r2SCAN+rVV10 run on CdTe finished: donor level depth E_C − E_D (hydrogenic model) = 11.4 meV, hydrogenic donor radius = 59.9 angstrom, ε_static (point-charge screening) = 10.5
r2SCAN run on SmPt₃Ge(101) surface (P4mm, no. 99) finished: surface energy = 1.40 J/m²
HSE06 run on TlBa4InTa2O12 (R-3) finished: calculated band-gap energy = 4.64 eV
r2SCAN run on RbKSi₄O₉ (R3, no. 146) finished: average volume per atom = 17.4 Å³/atom
r2SCAN run on Ba₃Hf₅O₁₃ (Pmma, no. 51) finished: modulus of rigidity = 84 GPa, Young's modulus of elasticity = 218 GPa
r2SCAN run on Mn₂Ni₃Ga (I4/mmm, no. 139) finished: calculated density = 8.10 g cm⁻³, formation energy ΔE_cp relative to the most competing phases = 13 meV atom⁻¹, cohesive energy E_c = 4.22 eV atom⁻¹, N(E_F) = 0.40 per eV per atom
r2SCAN run on MnAuHg (I4mm, no. 107) finished: calculated band-gap energy = 0.00 eV
HSE06 run on TaReO₆ (R3, no. 146) finished: calculated band-gap energy = 2.73 eV
r2SCAN run on Hf₃NiPt₂ (Cmcm, no. 63) finished: bulk modulus K = 180 GPa
r2SCAN run on Ba2B2O5 (P-1) finished: bulk modulus K = 51 GPa
r2SCAN+rVV10 run on Bi₂Ge₂S₇ (P1, no. 1) finished: calculated density = 4.43 g cm⁻³, formation energy ΔE_cp relative to the most competing phases = 108 meV atom⁻¹, cohesive energy E_c = 3.48 eV atom⁻¹
PBEsol run on Mo₃OsPt₂ (Pmma, no. 51) finished: magnetization M = 0.00 Bohr magnetons per atom